Computed values

Within r2SCAN, Pd$_2$CuIn (space group No. 123) (constrained to the Ag$_2$CuIn lattice) is found to have a density of states within about 0.2 eV of the Fermi level of 0.329 states/eV per atom.
Ca4NSbTe (space group Cmcm) was studied in PBEsol, where its hole mass (harmonic mean over directions) equals 0.251 m_e, its shear modulus (Hill average) equals 32.25 GPa, its Young's modulus (Hill average) equals 79.70 GPa, its Poisson's ratio (Hill average) equals 0.236 and its longitudinal speed of sound in a polycrystal equals 4.843 km/s.
Measurements on unstrained ZrN (NaCl type, Fm-3m) find a band gap of 0 eV (a metal, no gap). Within WC, cubic zirconium mononitride (shear strain of +2.25% between the [001] and [110] directions) is found to have a calculated band gap of 0.0 eV.
In$_2$AlGa$_3$As$_6$ (space group No. 1) was studied in MACE-MPA-0 (machine-learned potential), where its formation energy equals -0.3 eV/atom.
Within HSEsol, BaZnGa (space group No. 194) is found to have a lowest optical phonon at the zone centre (negative if imaginary) of 53.67 cm⁻¹.
When unstrained ZnSe (wurtzite, P63mc) is measured, the band gap is 2.8 eV (300 K, direct). Within PBEsol+U, wurtzite ZnSe (space group P63mc) (+1% uniaxial strain along [11-20]) is found to have a calculated smallest direct gap of 1.351 eV.
Within HSE06, Zr$_6$AlO (space group No. 148) (remark: without LO-TO splitting) is found to have a highest zone-center phonon frequency of 456 cm-1.
ordered In$_{0.5}$Al$_{0.5}$P$_{0.75}$Sb$_{0.25}$ (space group No. 160) (+1% equibiaxial strain in (11-20)) was studied in HSE06, where its volume equals 25 Å³/atom.
B$_8$As$_7$P (space group No. 156) was studied in r2SCAN, where its volume equals 13 Å³/atom.
Al$_4$N$_2$PSb (space group No. 6) (uniaxially strained by +1% along [001]) was studied in HSE06, where its density of states within about 0.2 eV of the Fermi level equals 0.095 states/eV per atom.
Sc$_2$Pd$_2$AgAu (space group No. 38) was studied in r2SCAN+SOC, where its density of states within about 0.4 eV of the Fermi level equals 0.508 states/eV per atom and its energy of mixing from ScPdAg and ScPdAu in the I4mm structure equals -7.895 meV/atom.
Within PET-OMAD-S (machine-learned potential), Ca2MgSbAs (space group Cmc21) is found to have a volume of 26 Å³/atom.
NbPt$_5$ (space group No. 10) was studied in WC, where its density of states within about 0.4 eV of the Fermi level equals 0.791 states/eV per atom.
SrMg$_2$Sn$_2$ (space group No. 139) (uniaxial ε_[110] = +2.4%, ε$_⊥$ = 0) was studied in HSE06, where its calculated band gap equals 0.0 eV.
Ba$_2$ZrPbO$_6$ (space group No. 225) (uniaxially strained by +1% along [111]) was studied in vdW-DF-C09, where its volume equals 15 Å³/atom.
HfNi$_2$Cu (space group No. 123) was studied in PBEsol, where its elastic constant C13 equals 110.8 GPa, its elastic constant C33 equals 343.5 GPa, its elastic constant C44 equals 74.62 GPa, its Drude plasma energy (mean over directions) equals 4.465 eV, its Drude plasma energy (in the basal plane) equals 5.014 eV and its Drude plasma energy (along c) equals 3.087 eV.
Within PBEsol, In2BiAs (space group I-42d) is found to have a shear modulus (Hill average) of 19.42 GPa, a Young's modulus (Hill average) of 50.83 GPa, an elastic constant C11 of 61.73 GPa, an elastic constant C12 of 35.51 GPa, an elastic constant C13 of 36.01 GPa and an elastic constant C33 of 60.57 GPa.
CdSbP (space group No. 24) (constrained to the CdAsP lattice) was studied in SCAN, where its calculated band gap equals 0.3 eV.
Within RPA@r2SCAN, zinc orthostannate (Zn$_2$SnO$_4$) (space group No. 65) is found to have a formation energy of -1.8 eV/atom.
ordered Zn$_{0.5}$Hg$_{0.5}$GeO$_3$ (space group No. 146) was studied in HSE06, where its calculated smallest direct gap equals 2.458 eV.
Measurements on unstrained ZrS3 (ZrSe3 type, P21/m) find a smallest direct gap of 2.57 eV (single crystal, E perpendicular to b, optical absorption). ZrS3 (space group P21/m) (+3% uniaxial strain along [010]) was studied in HSE06+D3(BJ), where its calculated smallest direct gap equals 2.161 eV, its energy relative to the unstrained cell equals 8.140 meV/atom and its uniaxial stress, positive in tension equals 4.301 GPa.
Within r2SCAN, SrCdSn$_2$P$_4$ (space group No. 82) (remark: doubtful) is found to have a static dielectric constant of 14.
ordered Mg$_{0.25}$Zn$_{0.5}$Cd$_{0.25}$S$_{0.5}$Se$_{0.5}$ (space group No. 6) was studied in r2SCAN, where its volume equals 23 Å³/atom.
Within PBEsol, GaBNP (space group No. 156) (-3.6% equibiaxial strain in (0001)) is found to have a strain normal to the (0001) plane of 0.865 %.